At the hybrid DFT (HSE06) level, zinc replacing indium (Zn_In) (next to 2 As and 2 Sb) in In3GaAs3Sb in Pm (sublattice concentration 1/12) shows a substitutional energy of 0.29 eV.
According to DFT (r2SCAN), aluminum replacing nickel (Al_Ni) in NbNi2Zn3 in P4/mmm (sublattice concentration 1/8) has a substitutional energy of 0.17 eV.